When antipolar orthorhombic (Pbca) ZrO2 with Al on 12.5% of the cation sites and compensating vacancies on 3.12% of the O sites (clamped to the polar phase's (001) plane at +2% biaxial strain, in its own lowest orientation, one quasi-random Zr28Al4O62 cell) is calculated with r²SCAN+rVV10, the effective coordination number around Al is 5.0, the mean interatomic distance from Al to its bonded neighbors is 1.914 Å, the effective coordination number around Zr is 6.5, the mean interatomic distance from Zr to its bonded neighbors is 2.152 Å, the effective coordination number around O is 3.2 and the mean interatomic distance from O to its bonded neighbors is 2.112 Å. We ran r²SCAN+rVV10 on layered hexagonal (held flat) AlN with Ca on 12.5% of the cation sites and compensating vacancies on 4.17% of the N sites (stress-free, one quasi-random Al42Ca6N46 cell) and found that its effective coordination number around Al is 4.3, its mean interatomic distance from Al to its bonded neighbors is 1.943 Å, its effective coordination number around Ca is 3.9, its mean interatomic distance from Ca to its bonded neighbors is 2.213 Å, its effective coordination number around N is 4.2 and its mean interatomic distance from N to its bonded neighbors is 1.953 Å. We ran r²SCAN+rVV10 on sphalerite-structure AlN:(Mg,W) with 6.25 at.% Mg and 2.08 at.% W relative to all cations (stress-free, Al44Mg3WN48 SQS supercell, one configuration) and found that its effective coordination number around Al is 4.0, its mean interatomic distance from Al to its bonded neighbors is 1.891 Å, its effective coordination number around Mg is 3.9, its mean interatomic distance from Mg to its bonded neighbors is 2.034 Å, its effective coordination number around W is 4.0 and its mean interatomic distance from W to its bonded neighbors is 1.865 Å.